{"formula": "C at the Σ5 (310)[001] symmetric tilt grain boundary in fcc Ir", "case": "interstitial, 1.07 solute atoms per nm²", "xc": "r2SCAN", "shortest C-Ir distance [Å]": 2.01, "Bader charge of the C solute [e]": -0.59, "expansion normal to the boundary, relative to the clean one [Å]": 0.06}